First-principles data

Calculations on tetragonal ZrSi₃C₄ (space group #115) with M08-SO yield a calculated minimum direct band gap of 4.195 eV.